Q: What does EAM (force field) give for WTi4 [C2/m]?
A: The bulk modulus is 137 GPa.

Task: estimate the MACE-MPA-0 (machine-learned potential) result for Sc2TiPd [P4/mmm].
Answer: cell volume per atom 19.0 Å3/atom

Task: estimate the HSE03 result for NaBaLaBr6 [P3].
Answer: computed Eg (direct) 4.932 eV

Task: estimate the r2SCAN meta-GGA result for SrCr2NiF8 [Cmmm] (remark: doubtful: it includes the strain energy of another functional's geometry).
Answer: ΔEf -2.87 eV/atom

Task: estimate the DFT (PBEsol) result for WTi2Ge3 [Amm2].
Answer: ΔEf -0.26 eV/atom

Q: What does HSE06 hybrid DFT give for CaLa2HfO6 [R-3]?
A: The computed VBM–CBM gap is 6.04 eV.

Q: What does HSE06 hybrid DFT give for Ca2Au4AgSn3 [P-4m2] (on the lattice of Sr2Au4AgSn3)?
A: The density of states within about 0.2 eV of the Fermi energy is 0.298 states/eV per atom.

Q: What does r2SCAN meta-GGA give for CaLiP [P63/mmc]?
A: The cell volume per atom is 19.3 Å3/atom.